Simulation summary

1. m-HfO2(-111) fluorinated to 18.3 F atoms/nm², one impact of a neutral 25 eV Ar atom, incident along the normal, aimed at a point 0.1 Å from the highest atom, which is F, on a line that passes 0.08 Å from F 1.8 Å above the top and 0.69 Å from Hf at the top, slab at 0 K: PBEsol molecular dynamics (remark: not checked against measurements; one trajectory, not a mean) kinetic energy of the reflected Ar 0.61 eV, share of its energy that the reflected Ar keeps 2.5 %
2. graphite (0001), one impact of a neutral 48 eV Ar atom, incident along the normal, on a line that passes 0.08 Å from C at the top and 1.36 Å from C at the top, slab at 0 K: r2SCAN molecular dynamics (remark: not checked against measurements; one trajectory, not a mean) kinetic energy of the reflected Ar 8.76 eV, share of its energy that the reflected Ar keeps 18.3 %, exit angle of the reflected Ar (from the normal) 3 degrees, scattering angle of the reflected Ar (from its incident direction) 177 degrees